amorphous InGaZnO4 with a low mass density of 4.75 g cm⁻³, O atom (bonded to 3 In and 1 Ga; 2.63 Å from the defect) at an O vacancy holding one H (charge -1; as H on metal; the missing O was bonded to 3 In; nearest metals In at 2.0 Å, In at 2.2 Å, In at 2.3 Å, Ga at 3.2 Å and Zn at 3.6 Å) by r²SCAN (remark: such values missed their lab check; a learned potential made the glass; it may ionize in a larger cell; metals trap two of the electrons, and in HSE06 such forms are almost never as stable as charge +1) => oxygen-17 quadrupolar coupling C_Q 0.95 MHz, electric-field-gradient (EFG) asymmetry η 0.79